Q: What does r2SCAN with HSE06's shift give for amorphous Ta54Al32Si9Hf5 oxide (remark: a learned potential made the glass)?
A: The calculated Tauc optical gap is 4.91 eV and the refractive index at 633 nm is 1.921.

Task: estimate the r2SCAN with HSE06's shift result for a-Hf22.7Al15.8O46.1N15.4 (remark: a learned potential made the glass).
Answer: calculated Tauc optical gap 4.12 eV and refractive index at 633 nm 2.095

Q: What does r2SCAN with HSE06's shift give for amorphous Al80Mg14Sr6 oxide (remark: a learned potential made the glass)?
A: The calculated Tauc optical gap is 5.35 eV and the refractive index at 633 nm is 1.669.

Q: What does r2SCAN give for amorphous Ni61Ti32B7 (remark: a learned potential made the glass)?
A: The density is 7.197 g/cc, the average atomic coordination is 12.2, the average bond length is 2.566 angstrom and the formation energy is -0.317 eV per atom.

Q: What does r2SCAN+rVV10 give for a-C:H (9 at.% H, ρ = 2.639 g/cm³) (remark: a learned potential made the glass)?
A: The Young's modulus E is 424 GPa, the average atomic coordination is 3.37, the average bond length is 1.480 angstrom, the formation energy is 0.526 eV per atom and the scalar pressure is 7.7 GPa.

Task: estimate the r2SCAN with HSE06's shift result for amorphous antimony-selenium (42 at.% Sb and 58 at.% Se) (remark: a learned potential made the glass; this method failed a lab check: Tauc gap, between like materials).
Answer: calculated Tauc optical gap 1.30 eV

Task: estimate the r2SCAN result for amorphous Si70Al30 oxynitride with 67% N (remark: a learned potential made the glass).
Answer: static dielectric constant 8.17

Q: What does r2SCAN give for a-W4.2Te27.8O68.1 (remark: a learned potential made the glass)?
A: The static dielectric constant is 28.5.

Task: estimate the r2SCAN with HSE06's shift result for a-Zn16.3Ga12.2Sn12.2O59.2 (remark: a learned potential made the glass).
Answer: refractive index at 633 nm 2.008

Q: What does r2SCAN give for a-La23.4Si14.3Al2O47.7N12.7 (remark: a learned potential made the glass)?
A: The static dielectric constant is 18.5.

Task: estimate the r2SCAN+rVV10 result for a-B22.6Si9.5Ca7.5O60.4 (remark: a learned potential made the glass).
Answer: density 2.358 g/cc, Young's modulus E 50.9 GPa, mean cationic coordination number ⟨CN⟩ 3.99, average bond length 1.756 angstrom and formation energy -2.80 eV per atom

Task: estimate the r2SCAN+rVV10 result for a-Si25.2Zr6.4Al3.4Ca2.6O44.9N17.4 (remark: a learned potential made the glass).
Answer: density 3.210 g/cc, Young's modulus E 119 GPa, mean cationic coordination number ⟨CN⟩ 4.49, average bond length 1.862 angstrom and formation energy -2.55 eV per atom

Task: estimate the r2SCAN with HSE06's shift result for amorphous germanium-arsenic-antimony-selenium (26 at.% Ge, 5 at.% As, 13 at.% Sb and 56 at.% Se) (remark: a learned potential made the glass; this method failed a lab check: Tauc gap, between like materials).
Answer: calculated Tauc optical gap 1.26 eV

Task: estimate the r2SCAN with HSE06's shift result for amorphous Y48Al26Ta26 oxide (remark: a learned potential made the glass).
Answer: calculated Tauc optical gap 5.22 eV and refractive index at 633 nm 1.949

Task: estimate the r2SCAN result for iron-niobium-boron metallic glass (68 at.% Fe, 9 at.% Nb and 23 at.% B) (remark: a learned potential made the glass).
Answer: density 7.413 g/cc, average atomic coordination 12.1, average bond length 2.498 angstrom and formation energy 0.00139 eV per atom

Q: What does r2SCAN with HSE06's shift give for amorphous Si45Al38Ba17 oxynitride with 24% N (remark: a learned potential made the glass)?
A: The calculated Tauc optical gap is 5.17 eV and the refractive index at 633 nm is 1.717.

Q: What does r2SCAN with HSE06's shift give for amorphous germanium-antimony-tellurium-selenium (25 at.% Ge, 8 at.% Sb, 17 at.% Te and 50 at.% Se) (remark: a learned potential made the glass)?
A: The refractive index at 1550 nm is 2.901.

Q: What does r2SCAN+rVV10 give for amorphous germanium-tellurium-selenium (6 at.% Ge, 74 at.% Te and 20 at.% Se) (remark: a learned potential made the glass)?
A: The density is 5.421 g/cc, the Young's modulus E is 18.3 GPa, the average atomic coordination is 2.34, the average bond length is 2.717 angstrom and the formation energy is 0.0751 eV per atom.

Q: What does r2SCAN+rVV10 give for amorphous Ti70Nb30 oxide (remark: a learned potential made the glass)?
A: The density is 4.046 g/cc, the Young's modulus E is 99.9 GPa, the mean cationic coordination number ⟨CN⟩ is 5.55, the average bond length is 1.943 angstrom and the formation energy is -3.13 eV per atom.

Task: estimate the r2SCAN+rVV10 result for amorphous Ge50S50 (remark: a learned potential made the glass).
Answer: density 3.679 g/cc, Young's modulus E 35.2 GPa, average atomic coordination 2.96, average bond length 2.372 angstrom and formation energy -0.165 eV per atom

Q: What does r2SCAN+rVV10 give for a-Hf18.6La14.5Zr4.1O54.7N8.2 (remark: a learned potential made the glass)?
A: The density is 7.772 g/cc, the Young's modulus E is 117 GPa, the mean cationic coordination number ⟨CN⟩ is 6.38, the average bond length is 2.279 angstrom and the formation energy is -3.47 eV per atom.

Task: estimate the r2SCAN with HSE06's shift result for a-Al23.3Sc13.4Hf2.8O60.6 (remark: a learned potential made the glass).
Answer: calculated Tauc optical gap 5.71 eV and refractive index at 633 nm 1.862

Q: What does r2SCAN with HSE06's shift give for amorphous Ge11Ga6Te66Se17 (remark: a learned potential made the glass)?
A: The refractive index at 1550 nm is 4.105.

Task: estimate the r2SCAN result for cobalt-hafnium-phosphorus metallic glass (87 at.% Co, 7 at.% Hf and 6 at.% P) (remark: a learned potential made the glass).
Answer: density 9.397 g/cc, average atomic coordination 12.4, average bond length 2.545 angstrom and formation energy -0.0227 eV per atom

Q: What does r2SCAN with HSE06's shift give for amorphous Si76Ti24 oxide (remark: a learned potential made the glass)?
A: The calculated Tauc optical gap is 4.87 eV and the refractive index at 633 nm is 1.599.

Task: estimate the r2SCAN result for amorphous silicon-tellurium (47 at.% Si and 53 at.% Te) (remark: a learned potential made the glass).
Answer: static dielectric constant 11.2

Task: estimate the r2SCAN+rVV10 result for a-Si0.554C0.446:H (35 at.% H, ρ = 2.078 g/cm³) (remark: a learned potential made the glass).
Answer: Young's modulus E 116 GPa, average bond length 1.910 angstrom, formation energy 0.0351 eV per atom and scalar pressure -2.6 GPa

Task: estimate the r2SCAN+rVV10 result for a-Sr18.6Zr15Hf5.9O60.5 (remark: a learned potential made the glass).
Answer: density 5.434 g/cc, Young's modulus E 77.8 GPa, mean cationic coordination number ⟨CN⟩ 6.13, average bond length 2.329 angstrom and formation energy -3.49 eV per atom

Task: estimate the r2SCAN+rVV10 result for a-Si29.8Na7O63.2 (remark: a learned potential made the glass).
Answer: density 2.270 g/cc, Young's modulus E 57.7 GPa, mean cationic coordination number ⟨CN⟩ 4.20, average bond length 1.808 angstrom and formation energy -2.89 eV per atom

Q: What does r2SCAN with HSE06's shift give for amorphous Hf84Si8Ta8 oxide (remark: a learned potential made the glass)?
A: The calculated Tauc optical gap is 5.17 eV and the refractive index at 633 nm is 2.076.

Q: What does r2SCAN with HSE06's shift give for amorphous Si65Sr21Al14 oxynitride with 40% N (remark: a learned potential made the glass)?
A: The calculated Tauc optical gap is 4.97 eV and the refractive index at 633 nm is 1.742.

Q: What does r2SCAN give for amorphous Sn47Zn33W20 oxide (remark: a learned potential made the glass)?
A: The static dielectric constant is 13.3.